bixbyite In2O3 (Ia-3, #206), Mg incorporated on the In sublattice adjacent to a missing In atom, S = 1/2 center of charge -1 and roughly C1 symmetry, on one In site coordinated by 6 O at 2.18 Å on average and another by 6 O at 2.19 Å on average | PBEsol on HSE06 geometries | N↑ − N↓ summed over all In atoms: 0.00 electrons | N↑ − N↓ summed over all Mg atoms: 0.00 electrons | N↑ − N↓ summed over all O atoms: 1.00 electrons